At the rev-vdW-DF2 level, B2NAs [P-6m2] shows a density of 3.403 g/cc, an average nearest-neighbor distance ⟨d_NN⟩ of 1.757 Å, an a-axis lattice constant of 3.043 Å, a c-axis lattice parameter of 6.726 Å and an average As-site bond length (3 nearest neighbors) of 1.757 Å. At the rev-vdW-DF2 level, PdReS4 [P2/m] shows an atomic volume of 17.7 Å³/atom. According to PBE, Ir2PtNiSi4 [Pm] (+3% uniaxial strain along [001]) has an atomic volume of 14.4 Å³/atom. According to GFN1-xTB (tight binding), NbW2ReS8 [Pmm2] (under uniaxial strain of +0.8% in the [001] direction) (remark: doubtful: it relaxed to a cell whose proportions differ from the given one's by over 8%) has an atomic volume of 16.6 Å³/atom. At the PBEsol level, AgCuSn2 [P3m1] shows a density of 8.418 g/cc, an average nearest-neighbor distance ⟨d_NN⟩ of 2.734 Å, an a-axis lattice constant of 3.213 Å, a c-axis lattice parameter of 9.023 Å and an average Sn-site bond length (12 nearest neighbors) of 3.170 Å. According to PBE, Co3PtSi8 [Cmmm] (at 4 GPa) has an a-axis lattice constant of 7.635 Å, a cell length b of 11.01 Å, a c-axis lattice parameter of 3.796 Å, a density of 6.207 g/cc, an average nearest-neighbor distance ⟨d_NN⟩ of 2.307 Å and an average Pt-site bond length (8 nearest neighbors) of 2.464 Å. According to PBEsol, ordered Na0.5Li0.5LuO2 [I-4m2] has a total (electronic + ionic) dielectric constant of 22.4. At the LDA level, KCo2SbAs [I4mm] shows a DOS within ~0.2 eV of E_F of 0.443 states/eV per atom.